First-principles data

Crystal, Space group, System, Theory, Remark, Result
"(Al, Sb) co-doped anatase TiO₂ (2 Al_Ti + 2 Sb_Ti in 8 f.u.)", -, "most stable configuration found, cell and ions fully relaxed, C2/m symmetry, ideal anatase axes (a ≤ b), single-domain response at fixed strain, T = 0 K", r2SCAN+rVV10 with PBEsol's Born charges and ε∞, this method missed its lab check, orientationally averaged static dielectric constant 22.2; static dielectric constant ε0 in the a direction 22.7; b-axis static k value 30.5; zero-frequency relative permittivity for E ∥ c 13.3
amorphous Si3N4 with 4.3 NH2 and 4.3 NH per nm², -, "reaction N-[C3H7Cl2Si]* + HfCp(NMe2)3 → N-Hf(C5H5)(NMe2)2* + [C3H7Cl2Si]NMe2 (HfCp(NMe2)3 = (cyclopentadienyl)tris(dimethylamido)hafnium) at a full inhibitor layer of trichloro(propyl)silane (bound by Si(nPr)Cl3 + H* → SiC3H7Cl2* + HCl; 2.6 per nm²), 1.16 nm² cell", r2SCAN+rVV10, "not checked against measurements; from a constrained structure, not a true saddle; its edge-sharing tetrahedra may be unusually reactive; one patch of a glass that a learned potential made; the slab has a lower form", energy of the transition state with respect to the separated reactants 6.46 eV; activation energy from the adsorbed state 7.25 eV
gaseous CdBr2, -, name: cadmium dibromide, ωB97M-V//ωB97X-D3(BJ), -, Cd 5s character of the added electron's orbital in the geometry-optimised anion 56 %; Br 4p character of the added electron's orbital in the geometry-optimised anion 27 %; fraction of the relaxed anion's excess-electron orbital outside the occupied free-atom shells 15 %; root-mean-square orbital radius r_rms of the excess electron (relaxed anion) 2.3 Å
Mo, "Im-3m, no. 229", shear displacement of 1/2[11-1] across the (112) slip plane, r2SCAN, not checked against measurements, "unstable stacking-fault energy, relaxed only along the normal 1591 mJ/m²; normalized displacement at the GSFE curve maximum, with atoms relaxed only normal to the fault plane 0.43; ideal shear strength (atoms relaxed only normal to the slip plane) 23.70 GPa"
the aqueous equilibrium [Ca(H2O)9]²⁺ + C4H4O6²⁻ ⇌ [Ca(C4H4O6)(H2O)5] + 4 H2O, -, "ligand, in any protonation state: L-tartrate", LC-ωPBE-D3(BJ)/SMD//B3LYP-D4 with no outer waters, the same calculation in ωB97M-V/SMD missed its lab check; the method's mean absolute error on like measurements is 8.8 log units, log K for binding at 25 °C 11.7
MoFCl⁻ + O dissociation channel of electron attachment to an isolated MoOFCl molecule, -, -, B2GP-PLYP-D3(BJ)//ωB97X-D3(BJ), not checked against measurements, thermochemical reaction threshold ΔE(0 K) 5.04 eV
dissociation of SiCl₃N(C(CH₃)(NCH(CH₃)₂))(CH(CH₃)₂)* into iPr-amd* and SiCl₃* on Si-terminated NiSi₂(111), -, "iPr-amd: N,N'-diisopropylacetamidinate", harmonic transition-state theory on RPBE//rev-vdW-DF2, "a lower, chelated state may have been missed; the saddle is mainly another motion than the bond's breaking; the reactant is unbound in this method, so this means little", log₁₀ of the forward rate constant kf (s⁻¹) at 200 °C -5.7; log₁₀ of the forward rate constant kf (s⁻¹) at 300 °C -2.8; log₁₀ of the forward rate constant kf (s⁻¹) at 400 °C -0.8
wurtzite GaN, P63mc, "B on Ga's site next to a vacancy of Ga, charge -1, spin 1, about C1 symmetry, nucleus: B with 4 N at 1.60 to 1.66 Å, part of the defect, 1.6 Å from the atom with the most spin", HSE06, -, nuclear quadrupole coupling constant of ¹¹B -0.23 MHz; electric field gradient asymmetry parameter 0.31; Voronoi spin population of the atom -0.012 electrons; s-orbital spin population in the atom's PAW sphere -0.005 electrons; integrated p spin density inside the atomic PAW sphere -0.015 electrons
fragmentation pathway [AlF₂(NH₂)]⁺ → AlF(NH₂) + [F]⁺ (gas phase), -, -, ωB97M-V//ωB97X-D3(BJ), not checked against measurements, dissociation energy D_0 14.05 eV
Cl interstitial in amorphous In-Ga-Zn-O (In:Ga:Zn = 3:2:1), -, "charge -1, as a chloride ion, with Cl bonded to In at 2.66 Å, In at 2.75 Å", r2SCAN, a learned potential made the glass, harmonic wavenumber of the highest localised defect vibration (host immobilised) 218 cm⁻¹; Bader charge q_Bader of that Cl -0.70 e
the gas-phase dissociative electron attachment e⁻ + GaMe2Br → GaMeBr + CH3⁻, -, -, B2GP-PLYP-D3(BJ)//ωB97X-D3(BJ), not checked against measurements, thermochemical reaction threshold ΔE(0 K) 3.17 eV
amorphous In-Ga-Zn oxide (In:Ga:Zn = 5:1:6), -, "O atom (bonded to 2 In and 2 Zn; 3.92 Å from the defect) at interstitial H (charge +1; as a hydroxyl; nearest metals Zn at 2.2 Å, Zn at 2.5 Å, In at 2.6 Å, In at 2.7 Å and Ga at 2.9 Å)", r2SCAN, such values missed their lab check; a learned potential made the glass, electric quadrupole coupling constant C_Q of the O-17 nucleus -2.09 MHz; quadrupolar asymmetry parameter ηQ 0.87
single-layer GaSe covered by an antiparallel PtSe₂ monolayer in the AbbA BaC arrangement, -, "stacking written from the bottom layer up, anion sites capitalized, lattice mismatch fully accommodated by strain", rev-vdW-DF2, not checked against measurements, calculated energy gap 1.10 eV
zinc-blende InSb, F-43m, "Hf on In's site, in the growth that favours it most, with chemical potentials relative to the elements of -0.89 eV for Hf and 0 eV for In", r2SCAN+rVV10 with HSE06 band edges + a hydrogenic model with r2SCAN's band mass, an unsure finite-size correction; not checked against measurements, defect formation energy at the valence band maximum (q = 0) 1.74 eV
a-In–Ga–Zn–O with cation ratio In:Ga:Zn = 2:1:1, -, "12 non-hydroxyl O atoms (those within 4 Å of the defect) at interstitial H (charge +1; as a hydroxyl; nearest metals In at 2.4 Å, In at 2.5 Å, Ga at 2.6 Å, In at 2.8 Å and In at 3.0 Å)", r2SCAN, "not checked against measurements; a learned potential made the glass; without the cell's charged background, about 0.2 eV higher per unit of positive charge", mean initial-state ΔEB(O 1s) relative to the same atoms with no defect 0.14 eV
Ge dangling bond back-bonded to two Ge and one O near the Al₂O₃/Ge(001) interface, -, "0.3 Å into the Ge from interface 2, the lower (001) face of Ge against Al2O3, total charge 0, reaction: Ge• + HF → Ge-F + H", r2SCAN+rVV10, "one path at one site in one model; the released atom ends up bonded, not free; not checked against measurements", final-state energy relative to the isolated neutral dangling bond and gas-phase HF -0.42 eV; asymptotic reaction energy (separated reactants to separated products) 1.58 eV
Al₈Mo₃, "C2/m, no. 12", "0.2 at.% Al-rich, unit cell with β = 101°", PBEsol + transition-state theory with r2SCAN vibrations, the same calculation in r2SCAN missed its lab check on diffusion in compounds; a lower path may exist, activation energy for net-transport (non-tracer) diffusion of Al along the c axis at 300 °C 3.65 eV; log10 of the mass-transport (non-tracer) diffusion coefficient of Al along the c axis in cm²/s at 100 °C -50.3; log10 of the mass-transport (non-tracer) diffusion coefficient of Al along the c axis in cm²/s at 300 °C -33.1; log10 of the mass-transport (non-tracer) diffusion coefficient of Al along the c axis in cm²/s at 400 °C -28.4
Ir, "Fm-3m, no. 225", "Bᵢ, energetically preferred site, surrounded by 6 Ir, B chemical potential set by rhombohedral α-B", r2SCAN+rVV10 on rescaled r2SCAN geometries, the same calculation in r2SCAN missed its lab check on heats of solution, E_sol (no ZPE) 1.00 eV
Ga-doped polar orthorhombic Hf₀.₅Zr₀.₅O₂ (Pca2₁) with Ga on 6.25% of cation sites and charge-compensating vacancies on 1.56% of O sites, -, "biaxially strained (0%) (111) film, one Hf₁₅Zr₁₅Ga₂O₆₃ special quasi-random supercell, monodomain state, direction 1 the long axis and direction 3 the polar axis, with P measured from fluorite", r2SCAN+rVV10, -, clamped-ion piezoelectric coefficient e33 0.58 C/m²; internal-strain contribution to the piezoelectric constant e33 -1.87 C/m²; frozen-ion elastic constant C33 444 GPa
cyclo-CH(SiH)CHCHCHCH adsorbed on the Ni/Si-terminated NiSi(111) surface, -, -, RPBE//rev-vdW-DF2, the same calculation in rev-vdW-DF2 missed its lab check, "formation energy taking SiH₄(g), CH₄(g) and H₂(g) as reference states 6.22 eV"
one Mo atom on free-standing monolayer 1H-WS2 with a vacancy of one W and all its six S neighbours, -, -, HSE06+rVV10 on r2SCAN+rVV10 geometries, the same calculation in r2SCAN+rVV10 missed its lab check; the empty opening is metastable, "E_ads at the most favorable site, referenced to the isolated atom, positive for binding 6.45 eV; energy of the transition state for crossing the sheet, with the free atom as zero -6.16 eV; energy change from an adatom on the pristine sheet to the most stable site -5.65 eV; saddle-point energy for permeation through the sheet, relative to an adatom on the pristine sheet -5.37 eV"
amorphous indium zinc oxide with an atomic In:Zn ratio of 1:2, -, "O atom (bonded to 3 In and 1 Zn; 2.42 Å from the defect) at an O vacancy (charge 0; the missing O was bonded to 2 In and 2 Zn; nearest metals In at 1.5 Å, Zn at 1.9 Å, In at 2.6 Å, Zn at 3.0 Å and Zn at 3.0 Å)", HSE06 on r2SCAN geometries, "such values missed their lab check; a learned potential made the glass; the sign means little, as η is near 1", electric quadrupole coupling constant C_Q of the O-17 nucleus 2.65 MHz
reaction NiCl* → Ni* + Cl* on Al/Ni-terminated NiAl(110) precovered with 7.5 AlCl per nm², -, supercell area of 0.94 nm², r2SCAN+rVV10//rev-vdW-DF2, "the same calculation in rev-vdW-DF2 missed its lab check on clean surfaces' barriers; the layer rearranges into a higher form than its reference, and a lower one may exist; the barrier may be far too high, as the top wasn't joined to the reactant; no saddle, as the path falls straight to the products", "barrier along the proposed path, relative to the adsorbed reactant 0.63 eV"
the gas-phase dissociative ionization e⁻ + SiHClBr2 → SiHClBr + Br⁺ + 2 e⁻, -, -, PBE0-D3(BJ)//ωB97X-D3(BJ), not checked against measurements, thermochemical reaction threshold ΔE(0 K) 15.60 eV
a (110) superlattice of rutile TiO2 and ZrO2, -, "2 and 2 cation planes in turn, stress-free, space group P-1, the ideal rutile cell's axes a ≤ b, single domain at 0 K and fixed strain", r2SCAN+rVV10 with PBEsol's Born charges and ε∞, this method missed its lab check; undoped rutile TiO2 comes out much too soft, orientationally averaged static dielectric constant 51.0; ε⊥(ω = 0) normal to the layers 51.2; static dielectric constant ε0 in the a direction 37.2; b-axis static k value 39.6; zero-frequency relative permittivity for E ∥ c 76.2
Ru, "P6₃/mmc, no. 194", "molybdenum impurity atom on the (0001) facet, unreconstructed vicinal (01-19) surface, close-packed A-type step (square microfacet), alternating A and B steps, average terrace width 10.5 Å, one Mo per 8.1 Å of step length, Mo adatom at an fcc hollow site on the terrace", PBEsol, -, height relative to the unrelaxed terrace 1.67 Å; nearest Mo–Ru separation 2.32 Å
BiPd₂O₄, "P-1, no. 2", "relaxed using the r2SCAN functional, a the shortest axis and c the longest", r2SCAN, "it has a gap, or nearly one, in some functional, so may be no metal", "resistivity times electron mean free path (same λ for all states, from the directional mean of the conductivity) 66.8 ×10⁻¹⁶ Ω m²"
H on O's site in a stack of orthorhombic Hf0.5Zr0.5O2 between W(001) electrodes with 6.0 more O per nm², -, "1.2 Å from the electrode's outer plane at interface 1, at a site bonded to 1 W + 2 Zr, 7.5×10¹³ per cm²", r2SCAN, one site in one model; the defect moves or rebonds away from this site; includes another atom's leaving its site, Bader electrons gained by the electrode from the defect 0.45; minimum bond length at the H atom (H–W bond) 1.97 Å; Bader effective charge of the H atom (negative = electrons gained) -0.52 e
Si, -, "Be_Si, charge -1, C3v but nearly Td symmetry, atom: the defect's Be, with 4 Si as neighbours", r2SCAN, a nearby empty level may soften the modes too much, single-atom spring constant k_max along the stiffest direction with all other atoms clamped 9.57 eV/Å²; on-site force constant along the intermediate principal axis (all other atoms fixed) 7.00 eV/Å²; minimum principal value of the onsite force-constant tensor Φii (all other atoms clamped) 6.10 eV/Å²
"InGaZnO₄ (amorphous, 6.9 surface OH per nm²)", -, "surface O atom (bonded to H and 2 Zn, and to Mg of the adsorbate; 1.8 Å below the adsorbate-free surface's top heavy atom) beside the adsorbed product of the step O-H* + O-Mg(C5H5)* → (O)2Mg* + CpH (earlier: MgCp2 binds at O-H and loses Cp as CpH), coverage = 0.86/nm2", HSE06 ΔSCF on r2SCAN+rVV10 geometries, "its lab check passed, but had no case like this; one small patch, and a learned potential made the glass; the surface is metastable, as it has a lower form; the product may have lower forms", BE(O 1s) relative to E_vac of the surface prior to adsorption (single-line experimental calibration) 537.18 eV; ΔEB(O 1s) relative to the substrate line 2.65 eV
electron-attachment-induced ligand dissociation of gaseous GeH₂(thf) into GeH₂⁻ and THF, -, thf: tetrahydrofuran, r2SCAN-D4//ωB97X-D3(BJ), not checked against measurements, thermochemical reaction threshold ΔE(0 K) -0.46 eV
reactant complex of the gas-phase reaction Hf(CH3O)3Cp + SiH3OH → Hf(OSiH3)(CH3O)2Cp + CH3OH, -, "singlet; second reactant: a molecular model of a lone silanol, in its smallest model; surface modeled: silica", r2SCAN-D4//ωB97X-D3(BJ), not checked against measurements, 298 K enthalpy referenced to the isolated reactants -49.6 kJ/mol